Simulation summary

Task: estimate the LDA result for wz-GaN (stress-free, uniform polarization reversal through the layered hexagonal structure).
Answer: c-axis spontaneous polarization, half the polarization change on switching 136.6 μC cm⁻²

Q: What does PBEsol give for wurtzite-type Al0.75Sc0.25N doped with magnesium on 4.17% of the cation sites and oxygen on 4.17% of the anion sites (σ = 0, Al34Sc12Mg2N46O2 SQS (one configuration), homogeneous P reversal, wurtzite → h-BN-like → inverted wurtzite)?
A: The c-axis spontaneous polarization, half the polarization change on switching is 112.7 μC cm⁻².

Task: estimate the r²SCAN+rVV10 result for Gd-doped wurtzite Al0.67Sc0.33N with Gd on 8.33% of cation sites (σ = 0, Al28Sc16Gd4N48 SQS (one configuration), homogeneous P reversal, wurtzite → h-BN-like → inverted wurtzite).
Answer: c-axis spontaneous polarization, half the polarization change on switching 102.5 μC cm⁻², mean anion displacement relative to the cations 1.023 Å and path-averaged Z* per anion -3.02 e

Q: What does r²SCAN+rVV10 give for Mg-doped wurtzite ZnO with Mg on 66.7% of cation sites (uniform switching path through layered-hexagonal, (0001) film, ε_biax = +2%, one quasirandom Mg32Zn16O48 cell)?
A: The c-axis spontaneous polarization, half the polarization change on switching is 66.3 μC cm⁻², the mean anion displacement relative to the cations is 0.952 Å and the path-averaged Z* per anion is -2.05 e.

Q: What does LDA give for wurtzite Al0.75Sc0.25N with B on 8.33% of the cation sites ((0001) film at +3% biaxial strain, one quasi-random Al32Sc12B4N48 cell, uniform polarization reversal through the layered hexagonal structure)?
A: The c-axis spontaneous polarization, half the polarization change on switching is 101.8 μC cm⁻².

Task: estimate the r²SCAN result for Gd-doped wurtzite GaN with Gd on 8.33% of cation sites (uniform switching path through layered-hexagonal, (0001) film, ε_biax = 0%, one quasirandom Ga44Gd4N48 cell).
Answer: c-axis spontaneous polarization, half the polarization change on switching 126.6 μC cm⁻²

Q: What does r²SCAN+rVV10 give for Sc-doped wurtzite AlN with Sc on 33.3% of cation sites (uniform switching path through layered-hexagonal, (0001) film, ε_biax = 0%, one quasirandom Al32Sc16N48 cell)?
A: The c-axis spontaneous polarization, half the polarization change on switching is 110.5 μC cm⁻², the mean anion displacement relative to the cations is 1.051 Å and the path-averaged Z* per anion is -3.02 e.

Q: What does r²SCAN+rVV10 give for wurtzite Al0.67Sc0.33N with Gd on 16.7% of the cation sites (stress-free, one quasi-random Al24Sc16Gd8N48 cell, uniform polarization reversal through the layered hexagonal structure)?
A: The c-axis spontaneous polarization, half the polarization change on switching is 93.2 μC cm⁻², the mean anion displacement relative to the cations is 0.967 Å and the path-averaged Z* per anion is -3.05 e.

Task: estimate the r²SCAN+rVV10 result for Y-doped wurtzite Al0.75Sc0.25N with Y on 8.33% of cation sites (uniform switching path through layered-hexagonal, (0001) film, ε_biax = +2%, one quasirandom Al32Sc12Y4N48 cell).
Answer: c-axis spontaneous polarization, half the polarization change on switching 95.4 μC cm⁻², mean anion displacement relative to the cations 0.922 Å and path-averaged Z* per anion -3.08 e

Task: estimate the r²SCAN result for Sc-doped wurtzite GaN with Sc on 41.7% of cation sites (uniform switching path through layered-hexagonal, (0001) film, ε_biax = +3%, one quasirandom Ga28Sc20N48 cell).
Answer: c-axis spontaneous polarization, half the polarization change on switching 92.1 μC cm⁻²

Task: estimate the PBEsol result for Sc-doped wurtzite GaN with Sc on 50% of cation sites (uniform switching path through layered-hexagonal, (0001) film, ε_biax = +3%, one quasirandom Ga24Sc24N48 cell).
Answer: c-axis spontaneous polarization, half the polarization change on switching 70.2 μC cm⁻²

Q: What does LDA give for wurtzite Al0.67Sc0.33N with Ga on 8.33% of the cation sites ((0001) film at -1% biaxial strain, one quasi-random Al28Sc16Ga4N48 cell, uniform polarization reversal through the layered hexagonal structure)?
A: The c-axis spontaneous polarization, half the polarization change on switching is 117.7 μC cm⁻².